DFT results

Task: estimate the PBE result for MnGeO₃ (R3c) (-1.2% biaxial strain in the (0001) plane).
Answer: maximum local spin moment 4.277 μ_B, E(ε) − E(0) 3.983 meV/atom and mean in-plane normal stress in the tension-positive convention -4.959 GPa
Experimentally, unstrained MnGeO3 (orthorhombic, Pbca) has an ordered moment of 4.37 μB (for Mn, 1.1 K, Mn I site).

Task: estimate the HSE06 result for Ge₅HfN₈ (R3̄m).
Answer: calculated minimum direct energy gap 2.234 eV

Q: What does LDA give for Si₈CGe₇ (C2)?
A: The calculated band gap is 0.35 eV.

Q: What does PBE give for hexagonal GaN (+3.6% biaxial strain in the (0001) plane, other dimensions held)?
A: The average nearest-neighbor distance is 1.999 Å, the min. Ga–1NN distance is 1.999 Å and the longest Ga bond length in the first coordination shell is 2.024 Å.

Task: estimate the LDA result for Ca₂BiTaO₆ (P4/mmm) (on the lattice of Sr2BiTaO6) (remark: doubtful).
Answer: density of electronic states g(E) within roughly 0.2 eV on either side of the Fermi level 0.116 states/eV per atom

Task: estimate the PBEsol result for rutile SnO₂ (P4₂/mnm) (+1.2% biaxial strain in the (001) plane).
Answer: E(ε) − E(0) 2.726 meV/atom and mean in-plane normal stress in the tension-positive convention 3.278 GPa

Task: estimate the PBE+D2 result for ScGe₂SbTe₅ (P3m1) (remark: doubtful).
Answer: conduction-band effective mass 0.48 m0

Q: What does HSE06@PBE give for double perovskite LiLa₂TaO₆?
A: The calculated minimum direct energy gap is 6.045 eV.

Q: What does HSE06@PBE give for Cs₂ZrF₆ (P3̄m1)?
A: The calculated band gap is 9.59 eV.

Task: estimate the PET-OMAD-S (machine-learned potential) result for Y₆AlGaN₈ (C2/m).
Answer: bulk elastic modulus 173 GPa

Task: estimate the PET-OMat-S (machine-learned potential) result for CoCuAl₃ (P3m1).
Answer: bulk elastic modulus 120 GPa

Q: What does LDA give for Zn3SiTe (Pmmm)?
A: The V/N is 20.5 Å^3/atom.

Q: What does r2SCAN give for La₂Si₂O₇ (P2₁/m) (+1% biaxial strain in the (001) plane)?
A: The m_h* (harmonic average over directions) is 1.952 m0.

Task: estimate the PBE result for Pt₂Si (I4/mmm) (at 5 GPa).
Answer: a-axis length 3.941 Å, length of lattice vector c 5.948 Å, mass per unit volume 15.04 g/cm3, average nearest-neighbor distance 2.468 Å, min. Pt–1NN distance 2.468 Å and longest Pt bond length in the first coordination shell 2.974 Å
In the lab, Pt2Si (I4/mmm) at ambient pressure shows a density of 16.268 g/cm³ (X-ray). In the lab, Pt2Si (tetragonal, I4/mmm) at ambient pressure shows a = 3.93, c = 5.91 Å.

Q: What does r2SCAN+D3(BJ) give for ordered WS₀.₇₅Te₁.₂₅ (Pm) (-1% uniaxial strain along [010])?
A: The a-axis length is 6.016 Å, the b is 3.324 Å, the length of lattice vector c is 14.34 Å, the mass per unit volume is 8.543 g/cm3, the average nearest-neighbor distance is 2.573 Å and the min. W–1NN distance is 2.392 Å.

Q: What does WC give for B2 PdMn (remark: not the ground state)?
A: The magnetic moment is 2.22 μ_B/atom.

Task: estimate the PBEsol result for ordered CaMg₁.₇₅Zn₀.₂₅ (Amm2) (+1% biaxial strain in the (001) plane).
Answer: density of electronic states g(E) within roughly 0.4 eV on either side of the Fermi level 0.667 states/eV per atom and mean in-plane normal stress in the tension-positive convention 0.640 GPa

Q: What does LDA give for In₂GaAlSb₄ (Cm)?
A: The V/N is 30.8 Å^3/atom.

Task: estimate the LDA result for Ge2V2Te5 (P-3m1).
Answer: magnetic moment 0.45 μ_B/atom

Task: estimate the PET-OMat-S (machine-learned potential) result for rock-salt ScN (Fm3̄m) (+3% biaxial strain in the (001) plane).
Answer: E(ε) − E(0) 24.27 meV/atom and mean in-plane normal stress in the tension-positive convention 10.48 GPa

Q: What does r2SCAN give for RbN₂ (I4/mmm)?
A: The density of electronic states g(E) within roughly 0.2 eV on either side of the Fermi level is 0.660 states/eV per atom and the average electron speed at the Fermi level is 3.318 10⁵ m/s.

Task: estimate the LDA result for ordered GaAs₀.₂₅Sb₀.₇₅ (Cm) (at 1.5 GPa).
Answer: calculated band gap 0.00 eV
In experiments on GaAs0.25Sb0.75 (alloy, F-43m) at ambient pressure, the band gap is 0.68 eV (polycrystal, 300 K, optical).

Task: estimate the WC result for ScAg2 (I4/mmm).
Answer: density of electronic states g(E) within roughly 0.2 eV on either side of the Fermi level 0.394 states/eV per atom

Q: What does HSEsol give for AgYOS (Pmm2) (on the lattice of KYOS)?
A: The calculated minimum direct energy gap is 1.069 eV.